corundum (alumina), Na replacing Al (Na_Al), net spin 2 μB at charge +2 and 3 μB at charge +1, in a metastable form at charge +1 by DD-r²SCAN (remark: the spin is unsure; a lower electronic state was found; such values missed their lab check) → vertical emission energy if radiative (electron capture at charge +2) 3.62 eV, vertical photoionization energy (hole release from charge +2) 6.53 eV
cubic indium oxide, As replacing O (As_O), net spin 1 μB at charge +4 and 0 μB at charge +3 by HSE06 (remark: it has rearranged away from the named sites; one charge is never the lowest (negative U); the host also self-traps holes; such energies were too low in their lab check) → vertical emission energy if radiative (hole capture at charge +3) 0.48 eV, vertical photoionization energy (hole release from charge +4) 2.38 eV
cubic Y₂O₃ [Ia-3, #206], Mn substitutional on Y, yttrium site having 6 oxygen neighbours, mean distance 2.28 Å, excess of spin-up over spin-down worth 4 μB at charge +2 and 3 μB at charge +1 by HSE06 (remark: the same atoms are lower as another defect; such energies were too low in their lab check) → vertical emission energy if radiative (electron capture at charge +2) 3.96 eV
wurtzite gallium nitride [P63mc, hexagonal], Mn-Ca pair (Mn_Ga–Ca_Ga), net spin 4 μB at charge -1 and 5 μB at charge -2 by HISS (remark: the pair isn't bound at some charges; such values missed their lab check) → vertical emission energy if radiative (electron capture at charge -1) 0.67 eV, vertical photoionization energy (electron release from charge -2) 2.28 eV, vertical emission energy if radiative (hole capture at charge -2) 1.78 eV, vertical photoionization energy (hole release from charge -1) 3.39 eV
3C-SiC [F-43m], Pt on Si's site, net spin 1 μB at charge +1 and 2 μB at charge 0 by HISS (remark: the spin is unsure; such values missed their lab check) → vertical emission energy if radiative (electron capture at charge +1) 1.02 eV, vertical photoionization energy (electron release from charge 0) 1.64 eV, vertical emission energy if radiative (hole capture at charge 0) 1.11 eV, vertical photoionization energy (hole release from charge +1) 1.73 eV
m-hafnium oxide, Ti-Mg pair (Ti_Hf–Mg_Hf), net spin 0 μB at charge -2 and 1 μB at charge -3 by HISS (remark: the pair isn't bound at some charges; such values missed their lab check) → vertical emission energy if radiative (electron capture at charge -2) 0.80 eV, vertical photoionization energy (electron release from charge -3) 3.16 eV
IGZO (InGaZnO4) [P2/m, monoclinic], vacancy-Al pair (V_Zn–Al_Ga), with its cations ordered, net spin 1 μB at charge +1 and 0 μB at charge 0 by HISS (remark: one charge is never the lowest (negative U); such values missed their lab check) → vertical emission energy if radiative (electron capture at charge +1) 0.48 eV, vertical photoionization energy (electron release from charge 0) 3.78 eV, vertical emission energy if radiative (hole capture at charge 0) 0.27 eV, vertical photoionization energy (hole release from charge +1) 3.56 eV
wurtzite aluminum nitride [P63mc, hexagonal], Au replacing Al (Au_Al), net spin 2 μB at charge +2 and 3 μB at charge +1 by HISS (remark: a lower electronic state was found; such values missed their lab check) → vertical emission energy if radiative (electron capture at charge +2) 3.95 eV, vertical photoionization energy (hole release from charge +2) 2.67 eV
HfZrO4 [Pc], Au on Hf's site, net spin 1 μB at charge -2 and 0 μB at charge -3 by HISS (remark: it has rearranged away from the named sites; the host also self-traps holes; such values missed their lab check) → vertical emission energy if radiative (hole capture at charge -3) 2.13 eV, vertical photoionization energy (hole release from charge -2) 5.57 eV
monoclinic gallium oxide, vacancy-N pair (V_O–N_O), on the O site with 4 Ga neighbours at a mean 2.01 Å and the O site with 3 Ga neighbours at a mean 1.87 Å, net spin 1 μB at charge 0 and 0 μB at charge -1, in a metastable form at charge 0 by DD-r²SCAN (remark: one charge is never the lowest (negative U); the host also self-traps holes; such values missed their lab check) → vertical emission energy if radiative (hole capture at charge -1) 1.76 eV, vertical photoionization energy (hole release from charge 0) 4.58 eV
β-silicon nitride, O-P pair (O_i–P_Si), net spin 1 μB at charge -2 and 0 μB at charge -3, in a metastable form at charge -2 by DD-r²SCAN (remark: it has rearranged away from the named sites; one charge is never the lowest (negative U); such values missed their lab check) → vertical emission energy if radiative (electron capture at charge -2) 1.64 eV, vertical photoionization energy (electron release from charge -3) 4.35 eV, vertical emission energy if radiative (hole capture at charge -3) 2.61 eV, vertical photoionization energy (hole release from charge -2) 5.31 eV
diamond cubic silicon [Fd-3m, cubic], F-Ge pair (F_i–Ge_Si), net spin 1 μB at charge 0 and 0 μB at charge -1, in a metastable form at charge 0 by DD-r²SCAN (remark: one charge is never the lowest (negative U); the pair isn't bound at some charges; such values missed their lab check) → vertical emission energy if radiative (electron capture at charge 0) 0.92 eV, vertical photoionization energy (hole release from charge 0) 0.23 eV
zinc-blende ZnSe, Ge replacing Zn (Ge_Zn), net spin 0 μB at charge +2 and 1 μB at charge +1 by r2SCAN (remark: such energies were too low in their lab check) → vertical emission energy if radiative (electron capture at charge +2) 0.67 eV, vertical photoionization energy (electron release from charge +1) 1.70 eV, vertical emission energy if radiative (hole capture at charge +1) 0.17 eV, vertical photoionization energy (hole release from charge +2) 1.21 eV
rutile titanium dioxide [P42/mnm, tetragonal], Au replacing Ti (Au_Ti), net spin 0 μB at charge +1 and 1 μB at charge 0 by HISS (remark: one charge is never the lowest (negative U); depends on the cell's size; the host also self-traps holes; a lower state was found; such values missed their lab check) → vertical emission energy if radiative (hole capture at charge 0) 0.96 eV, vertical photoionization energy (hole release from charge +1) 3.41 eV
baddeleyite (zirconia), Ir replacing Zr (Ir_Zr), net spin 1 μB at charge -4 and 0 μB at charge -5 by r2SCAN (remark: it has rearranged away from the named sites; one charge is never the lowest (negative U); the host also self-traps holes; such energies were too low in their lab check) → vertical emission energy if radiative (hole capture at charge -5) 2.58 eV
rutile tin dioxide [P42/mnm, tetragonal], Ir replacing Sn (Ir_Sn), net spin 1 μB at charge +2 and 2 μB at charge +1 by HISS (remark: such values missed their lab check) → vertical emission energy if radiative (electron capture at charge +2) 2.68 eV, vertical photoionization energy (hole release from charge +2) 1.37 eV
zincblende BAs, Cu at the B position, net spin 1 μB at charge -1 and 0 μB at charge -2 by HISS (remark: such values missed their lab check) → vertical emission energy if radiative (electron capture at charge -1) 0.90 eV, vertical photoionization energy (electron release from charge -2) 1.16 eV, vertical emission energy if radiative (hole capture at charge -2) 0.99 eV, vertical photoionization energy (hole release from charge -1) 1.24 eV
α-quartz silica, Zr-Ga pair (Zr_Si–Ga_Si), net spin 2 μB at charge +1 and 1 μB at charge 0, in a metastable form at charge +1 by r2SCAN (remark: the same atoms are lower as another defect; one charge would lose its carrier to a band; depends on the cell's size; such energies were too low in their lab check) → vertical emission energy if radiative (electron capture at charge +1) 6.40 eV, vertical photoionization energy (hole release from charge +1) 0.21 eV
zinc-blende gallium phosphide, Zr replacing Ga (Zr_Ga), net spin 1 μB at charge 0 and 2 μB at charge -1 by HISS (remark: such values missed their lab check) → vertical emission energy if radiative (electron capture at charge 0) 0.21 eV, vertical photoionization energy (electron release from charge -1) 0.37 eV, vertical emission energy if radiative (hole capture at charge -1) 2.17 eV, vertical photoionization energy (hole release from charge 0) 2.33 eV